* WO2Cl2 (tungsten dioxydichloride) (Pmc21, no. 26): r²SCAN (remark: doubtful: it includes the strain energy of another functional's geometry) formation enthalpy -1.79 eV/atom; vs experiment: WO2Cl2 (phase not stated): formation enthalpy = -791 kJ/mol (single crystal)
* BaSrFeTaO6 (F-43m): LAK (remark: not the ground state; doubtful: it includes the strain energy of another functional's geometry) formation enthalpy -3.01 eV/atom
* zirconium copper silicide ZrCuSi (P-6m2, no. 187): TM (remark: doubtful: it relaxed to a cell whose proportions differ from the given one's by over 8%) formation enthalpy -0.71 eV/atom
* beryllium cadmium selenide BeCd2Se3 (P3m1, no. 156): GGA-PBEsol formation enthalpy -0.54 eV/atom
* intermetallic TiFeIrZn (F-43m, no. 216): MS-B86bl formation enthalpy -0.41 eV/atom
* intermetallic W2TaMo3 (Cmm2, no. 35): PET-OMAD-S (machine-learned potential) formation enthalpy -0.03 eV/atom
* Nb2BC (Amm2, no. 38): HSE formation enthalpy -0.45 eV/atom
* intermetallic ZrTaMo2 (Fm-3m, no. 225): HSE (remark: doubtful: it includes the strain energy of another functional's geometry) formation enthalpy 0.00 eV/atom
* Cs2TeCl2Br4 (I4/mmm, no. 139): r²SCAN formation enthalpy -1.42 eV/atom
* Ti2CS (R3m): LDA formation enthalpy -1.50 eV/atom
* intermetallic TaNi (P4/mmm, no. 123): PET-OMat-S (machine-learned potential) formation enthalpy -0.16 eV/atom
* Au4Sn3GeAs4 (P1): rev-vdW-DF2 (remark: doubtful: it includes the strain energy of another functional's geometry) formation enthalpy 0.00 eV/atom
* Mg2HgZnTe2S2 (Fmm2): MACE-MPA-0 (machine-learned potential) formation enthalpy -0.74 eV/atom
* silver copper nickel oxide AgCuNi2O4 (P-6m2, no. 187): optB86b-vdW (remark: doubtful: it includes the strain energy of another functional's geometry) formation enthalpy -0.81 eV/atom
* rubidium silver zinc oxide RbAgZnO2 (I4mm, no. 107): SevenNet-l3i5 (machine-learned potential) formation enthalpy -0.72 eV/atom
* intermetallic WPt2 (I4/mmm, no. 139): rev-vdW-DF2 formation enthalpy -0.23 eV/atom
* CsTaOCl4 (C2, no. 5): GGA-PBEsol formation enthalpy -1.94 eV/atom
* scandium gallium carbide Sc6Ga2C (Fm-3m, no. 225): HSE (remark: doubtful: it includes the strain energy of another functional's geometry) formation enthalpy -0.60 eV/atom
* B4PAs2Sb (R3m): LDA formation enthalpy 0.06 eV/atom
* Hf3NbCN3 (Pmmm, no. 47): r²SCAN formation enthalpy -1.55 eV/atom
* CuHg2AlSeS3 (Cm): LDA (remark: doubtful: it includes the strain energy of another functional's geometry) formation enthalpy -0.54 eV/atom
* MnCaSe2 (R-3m): MACE-MPA-0 (machine-learned potential) (remark: not the ground state) formation enthalpy -1.17 eV/atom
* barium strontium copper oxide BaSrCu3O5 (Amm2, no. 38): WC (remark: doubtful: it includes the strain energy of another functional's geometry) formation enthalpy -1.48 eV/atom
* Cd3SbBr2Cl (Pm, no. 6): GGA-PBEsol formation enthalpy -0.62 eV/atom
* zirconium titanium hafnium nitride ZrTi4HfN6 (P3m1, no. 156): optPBE-vdW formation enthalpy -1.84 eV/atom
* magnesium arsenide MgAs2 (I4122, no. 98): r²SCAN formation enthalpy -0.43 eV/atom
* Zr5TaSi4 (P4/m): vdW-DF3-opt1 formation enthalpy -0.87 eV/atom
* intermetallic CuAl5 (P-1, no. 2): HSE (remark: doubtful: it includes the strain energy of another functional's geometry) formation enthalpy -0.03 eV/atom
* intermetallic CrRu5 (Cmmm, no. 65): r²SCAN formation enthalpy 0.17 eV/atom
* strontium scandium aluminum oxide Sr2ScAlO6 (Fm-3m, no. 225): SCAN formation enthalpy -3.04 eV/atom
* Ti6IrSb (Pm-3): r²SCAN+SOC formation enthalpy -0.53 eV/atom
* intermetallic HfAuSn (F-43m, no. 216): LDA formation enthalpy -0.25 eV/atom